orthorhombic CaReO4 (No. 60) | r2SCAN | electron mass (along a): 2.4 m_e | electron mass (along b): 2.9 m_e | electron mass (along c): 3.8 m_e
tetragonal Mg3MnPd12 (No. 123) | r2SCAN | volume: 15.1 Å³ per atom